Calculations on CdGa4P4S (Cm) with DFT-HSE06 yield a formation energy from the elements of -0.54 eV per atom.

With r2SCAN+D4, we obtain for ikunolite (Bi4S3) (R-3m) a formation energy from the elements of -0.28 eV per atom.